Calculated properties

Crystal, Symmetry, Method, Calculated band gap [eV]
OsCl₃F, Pmma, hybrid DFT (HSE06), 2.24
Ag₂GaS₃ (silver gallium sulfide), Cc, hybrid DFT (HSE06), 0.00
AgMnCl₅ (silver manganese chloride), Cc, hybrid DFT (HSE06), 1.43
HgCdBr2, R-3m, hybrid DFT (HSE06), 2.07